DFT results

one additional N atom incorporated in an amorphous TiN matrix (mean across supercells) was studied in r2SCAN (remark: not checked against measurements; exchange with the host's own atoms wasn't searched, and may be easier; a learned potential made the glass), where its zero-point correction to the activation energy of permeation from N2 gas equals -0.01 eV.